A dilute Ru impurity in tetragonal SnO was studied in r2SCAN+rVV10 (remark: it replaces Sn), where its heat of solution at saturation equals 4.03 eV, its change of volume equals -0.2 Å³ per solute atom, its solute moment equals 1.2 μB and its strongest binding with a neighbouring vacancy equals 0.86 eV.